Calculated properties

Calculations on a Zn atom (bonded to 4 O; 3.94 Å from the defect) at interstitial H (charge -1; as H on metal; nearest metals Zn at 1.6 Å, Zn at 1.9 Å, In at 2.2 Å, Zn at 3.0 Å and Zn at 3.1 Å) in a-InZnO (In:Zn = 1:3) with r2SCAN (remark: such values missed their lab check; a learned potential made the glass; usually not the lowest form at this charge) yield a ⁶⁷Zn C_Q of -16.6 MHz and an EFG asymmetry parameter η of 0.79.
With LAK on r2SCAN geometries, we obtain for a Zn atom (bonded to 4 O; 3.02 Å from the defect) at interstitial H (charge +1; as a hydroxyl; nearest metals Zn at 2.4 Å, Zn at 2.5 Å, Zn at 2.5 Å, Ga at 3.0 Å and Zn at 3.0 Å) in a-GaZnO (Ga:Zn = 1:1) (remark: such values missed their lab check; a learned potential made the glass) a ⁶⁷Zn C_Q of 23.5 MHz.
With HSE06 on r2SCAN geometries, we obtain for a Zn atom (bonded to 4 O at 1.87 to 2.09 Å) (the higher in coupling of 2 such) in a-GaZnO (Ga:Zn = 1:2) (no defects, quench #3) (remark: such values missed their lab check; a learned potential made the glass) a ⁶⁷Zn C_Q of 24.4 MHz.
With r2SCAN, we obtain for a Zn atom (bonded to 4 O; 3.44 Å from the defect) at an O vacancy holding two H (charge 0; as two H on metals; the missing O was bonded to 2 In and 2 Zn; nearest metals Zn at 1.8 Å, In at 2.2 Å, In at 2.4 Å, Zn at 2.6 Å and Ga at 3.3 Å) in amorphous phase of In-Ga-Zn-O with 1:1:2 cation stoichiometry (remark: such values missed their lab check; a learned potential made the glass) a ⁶⁷Zn C_Q of 42.2 MHz and an EFG asymmetry parameter η of 0.16.
Calculations on a Zn atom (neighbours O at 1.82, 1.95, 2.01 and 2.12 Å; nearest metal Ga at 2.83 Å; 3.87 Å from the defect) at interstitial H (charge +1; as a hydroxyl; nearest metals Zn at 2.5 Å, In at 2.5 Å, Ga at 2.7 Å, In at 2.7 Å and In at 2.9 Å) in amorphous phase of In-Ga-Zn-O with 2:1:1 cation stoichiometry with LAK on r2SCAN geometries (remark: such values missed their lab check; a learned potential made the glass; includes a lasting rearrangement of the glass) yield a ⁶⁷Zn C_Q of -31.1 MHz and an EFG asymmetry parameter η of 0.59.
With r2SCAN, we obtain for a Zn atom (bonded to 4 O; 3.73 Å from the defect) at interstitial H (charge -1; as H on metal; nearest metals Zn at 1.7 Å, Zn at 1.7 Å, Zn at 2.6 Å, Zn at 2.7 Å and Zn at 2.9 Å) in a-InZnO (In:Zn = 1:2) (remark: such values missed their lab check; a learned potential made the glass; usually not the lowest form at this charge; includes a lasting rearrangement of the glass) a ⁶⁷Zn C_Q of -13.3 MHz and an EFG asymmetry parameter η of 0.86.
Calculations on a Zn atom (bonded to 4 O; 2.51 Å from the defect) at interstitial H (charge -1; as H on metal; nearest metals Zn at 1.7 Å, Zn at 2.0 Å, Zn at 2.4 Å, Zn at 2.5 Å and Zn at 2.9 Å) in a-GaZnO (Ga:Zn = 1:5) with HSE06 on r2SCAN geometries (remark: such values missed their lab check; a learned potential made the glass; usually not the lowest form at this charge) yield a ⁶⁷Zn C_Q of -22.3 MHz.
With HSE06 on r2SCAN geometries, we obtain for a Zn atom (bonded to 4 O; 3.37 Å from the defect) at an O vacancy (charge +2; the missing O was bonded to 3 Ga; nearest metals Ga at 2.5 Å, Ga at 3.3 Å, Zn at 3.3 Å, Zn at 3.4 Å and Ga at 3.5 Å) in a-GaZnO (Ga:Zn = 2:1) (remark: such values missed their lab check; a learned potential made the glass; includes a lasting rearrangement of the glass; the sign means little, as η is near 1) a ⁶⁷Zn C_Q of -15.7 MHz.
With LAK on r2SCAN geometries, we obtain for a Zn atom (bonded to 4 O; 3.08 Å from the defect) at an O vacancy with one H 2.3 Å away (charge -1; as H on metal; the missing O was bonded to 1 Ga and 3 Zn; the metals nearest to the vacant site are Ga at 1.5 Å, Zn at 1.7 Å, Zn at 1.7 Å, Zn at 2.6 Å and In at 3.4 Å) in amorphous phase of In-Ga-Zn-O with 1:3:6 cation stoichiometry (remark: such values missed their lab check; a learned potential made the glass; metals trap two of the electrons, and in HSE06 such forms are almost never as stable as charge +1) a ⁶⁷Zn C_Q of 9.0 MHz.
With HSE06 on r2SCAN geometries, we obtain for a Zn atom (bonded to 4 O at 1.97 to 2.02 Å) in a-InZnO (In:Zn = 1:1) (no defects, quench #6) (remark: such values missed their lab check; a learned potential made the glass) a ⁶⁷Zn C_Q of -8.7 MHz.
Calculations on a Zn atom (bonded to 3 O; 3.05 Å from the defect) at an O vacancy (charge 0; the missing O was bonded to 1 In and 3 Zn; nearest metals Zn at 1.7 Å, Zn at 1.9 Å, Zn at 2.0 Å, In at 2.6 Å and Zn at 3.1 Å) in a-InZnO (In:Zn = 1:5) with HSE06 on r2SCAN geometries (remark: such values missed their lab check; a learned potential made the glass; it may ionize in a larger cell) yield a ⁶⁷Zn C_Q of 50.8 MHz.
Calculations on a Zn atom (bonded to 4 O; 2.85 Å from the defect) at interstitial H (charge -1; as a hydroxyl; nearest metals In at 2.5 Å, In at 2.5 Å, Zn at 2.9 Å, In at 2.9 Å and Zn at 3.0 Å) in amorphous phase of In-Ga-Zn-O with 2:1:3 cation stoichiometry with r2SCAN (remark: such values missed their lab check; a learned potential made the glass; metals trap two of the electrons, and in HSE06 such forms are almost never as stable as charge +1; includes a lasting rearrangement of the glass) yield a ⁶⁷Zn C_Q of 40.9 MHz and an EFG asymmetry parameter η of 0.17.
With r2SCAN, we obtain for a Zn atom (bonded to 4 O; 2.51 Å from the defect) at interstitial H (charge +1; as a hydroxyl; nearest metals Ga at 2.5 Å, Zn at 2.5 Å, Zn at 2.6 Å, In at 2.8 Å and Ga at 3.0 Å) in amorphous phase of In-Ga-Zn-O with 1:2:1 cation stoichiometry (remark: such values missed their lab check; a learned potential made the glass) a ⁶⁷Zn C_Q of 21.4 MHz and an EFG asymmetry parameter η of 0.57.
With HSE06 on r2SCAN geometries, we obtain for a Zn atom (bonded to 4 O at 1.90 to 1.99 Å) in amorphous In-Ga-Zn oxide (In:Ga:Zn = 1:1:4) (defect-free, quenched sample 6) (remark: such values missed their lab check; a learned potential made the glass; the sign means little, as η is near 1) a ⁶⁷Zn C_Q of -14.2 MHz.
Calculations on a Zn atom (bonded to 4 O at 1.92 to 2.04 Å) in amorphous phase of In-Ga-Zn-O with 2:1:2 cation stoichiometry (no defects, quench #5) with r2SCAN (remark: such values missed their lab check; a learned potential made the glass) yield a ⁶⁷Zn C_Q of 20.5 MHz and an EFG asymmetry parameter η of 0.71.
With HSE06 on r2SCAN geometries, we obtain for a Zn atom (bonded to 4 O; 3.22 Å from the defect) at an O vacancy holding one H (charge +1; as H on metal; the missing O was bonded to 4 Zn; nearest metals Zn at 1.9 Å, Zn at 1.9 Å, Zn at 1.9 Å, Zn at 2.2 Å and Ga at 3.4 Å) in amorphous phase of In-Ga-Zn-O with 5:1:6 cation stoichiometry (remark: such values missed their lab check; a learned potential made the glass) a ⁶⁷Zn C_Q of 22.9 MHz.